{"formula": "reaction Al(CH3CH(CH2)CH3)2(acac)* → Al(CH3CH(CH2)CH3)2* + acac* on Al-terminated θ-CuAl2(001)", "case": "acac: acetylacetonate", "xc": "optB88-vdW//rev-vdW-DF2", "remark": "the same calculation in rev-vdW-DF2 missed its lab check; DFT didn't follow the whole path", "intrinsic activation energy of the surface step, from the adsorbed reactant [eV]": 1.60, "transition-state energy referenced to the vapour-phase reactant [eV]": -0.70}
{"formula": "surface reaction SiClN(C(CH3)(NCH(CH3)2))(CH(CH3)2)(ads) → iPr-amd(ads) + SiCl(ads) on CoSi2(111) with Si termination", "case": "iPr-amd: N,N'-diisopropylacetamidinate", "xc": "r²SCAN+rVV10//rev-vdW-DF2", "remark": "the same calculation in rev-vdW-DF2 missed its lab check", "intrinsic activation energy of the surface step, from the adsorbed reactant [eV]": 1.22}
{"formula": "decomposition of surface-bound AlHI to surface-bound AlI and hydrogen adatom on Mo(110)", "xc": "rev-vdW-DF2", "remark": "this method missed its lab check; an adsorbate has partly split", "intrinsic activation energy of the surface step, from the adsorbed reactant [eV]": 0.01}
{"formula": "the reaction SiBr2CH3* → SiBrCH3* + Br* on Si-terminated HfSi(210) (axes b < c < a)", "xc": "r²SCAN+rVV10//rev-vdW-DF2", "remark": "the same calculation in rev-vdW-DF2 missed its lab check", "intrinsic activation energy of the surface step, from the adsorbed reactant [eV]": 0.10}
{"formula": "surface decomposition of CHC* to C2* + H* on the Si termination of TaSi2(10-12)", "xc": "RPBE//rev-vdW-DF2", "intrinsic activation energy of the surface step, from the adsorbed reactant [eV]": 1.79}
{"formula": "splitting of surface-bound RhO into adsorbed rhodium and oxygen atoms on Rh(211)", "xc": "rev-vdW-DF2", "remark": "this method missed its lab check", "intrinsic activation energy of the surface step, from the adsorbed reactant [eV]": 0.64}
{"formula": "reaction HCl* → Cl* + H* on Si-terminated C54-TiSi2(111) precovered with 10.3 Cl per nm²", "case": "cell cross-section 1.36 nm^2", "xc": "rev-vdW-DF2", "remark": "this method missed its lab check on clean surfaces' barriers; the surface itself rearranges; the layer rearranges into a lower form than its reference; an adsorbed state may be short-lived; the layer has a lower arrangement that the search missed; counts from the reactant's rearranged layer; may include a further rebuilding of the surface; the saddle is mainly another motion than the bond's breaking", "intrinsic activation energy of the surface step, from the adsorbed reactant [eV]": 0.71, "activation barrier for the back reaction starting from separately adsorbed products [eV]": 1.39}
{"formula": "the reaction Al(C2H5)(Cp)* → Al(Cp)* + C2H5* on Al/Co-terminated CoAl(110)", "xc": "rev-vdW-DF2", "remark": "this method missed its lab check", "intrinsic activation energy of the surface step, from the adsorbed reactant [eV]": 1.03}
{"formula": "reaction Ni(cyclo[C(CHCH3)CHCHCHCH])(EtCp)* → Ni(EtCp)* + cyclo[C(CHCH3)CHCHCHCH]* on Si-terminated NiSi2(111)", "xc": "optB88-vdW//rev-vdW-DF2", "remark": "the same calculation in rev-vdW-DF2 missed its lab check", "intrinsic activation energy of the surface step, from the adsorbed reactant [eV]": 0.15}
{"formula": "the reaction CH2* → CH* + H* on Al/Rh-terminated RhAl(110)", "xc": "optB88-vdW//rev-vdW-DF2", "remark": "the same calculation in rev-vdW-DF2 missed its lab check", "intrinsic activation energy of the surface step, from the adsorbed reactant [eV]": 0.65}
{"formula": "the reaction Ti(N(CH3)2)(NH2)(Cp)* → Ti(NH2)(Cp)* + N(CH3)2* on N/Ti-terminated TiN(100)", "xc": "r²SCAN+rVV10//rev-vdW-DF2", "remark": "the same calculation in rev-vdW-DF2 missed its lab check", "intrinsic activation energy of the surface step, from the adsorbed reactant [eV]": 1.45}
{"formula": "the reaction SiClF* → SiF* + Cl* on Si-terminated Mo3Si(110)", "xc": "rev-vdW-DF2", "remark": "this method missed its lab check", "intrinsic activation energy of the surface step, from the adsorbed reactant [eV]": 0.44}
{"formula": "fragmentation Ta(NH2)(HF)F3(a) → Ta(NH2)F3(a) + HF(a) on (10-11)-oriented ε-TaN with nitrogen termination", "xc": "optB88-vdW//rev-vdW-DF2", "remark": "the same calculation in rev-vdW-DF2 missed its lab check; freeing the products takes more than this barrier; a reactant or product has no intact minimum", "intrinsic activation energy of the surface step, from the adsorbed reactant [eV]": 0.12}
{"formula": "the reaction Si2H6* → 2 SiH3* on Ni/Si-terminated NiSi(111)", "xc": "r²SCAN+rVV10//rev-vdW-DF2", "remark": "the same calculation in rev-vdW-DF2 missed its lab check", "intrinsic activation energy of the surface step, from the adsorbed reactant [eV]": 0.53, "transition-state energy referenced to the vapour-phase reactant [eV]": -0.07}
{"formula": "SiIN(C(CH3)(NCH3))(CH3)* → Me-amd* + SiI* on Si-terminated RhSi(011) (MnP-type, b < a < c)", "case": "Me-amd: N,N'-dimethylacetamidinate", "xc": "RPBE//rev-vdW-DF2", "intrinsic activation energy of the surface step, from the adsorbed reactant [eV]": 0.66}
{"formula": "SiBr2Cl2* → SiBrCl2* + Br* on the Si-terminated tetragonal WSi2(112) surface", "xc": "rev-vdW-DF2", "remark": "this method missed its lab check", "intrinsic activation energy of the surface step, from the adsorbed reactant [eV]": 0.35, "transition-state energy referenced to the vapour-phase reactant [eV]": -0.13}